First-principles data

* O vacancy in the vicinity of the a-InGaZnO4/a-SiO2 interface (model no. 2), d_int = 1.8 Å (in a-SiO2, from interface #2): r2SCAN meta-GGA (remark: one site in one model; shallow levels aren't counted) stable defect charge from VBM to CBM of amorphous InGaZnO4 2 e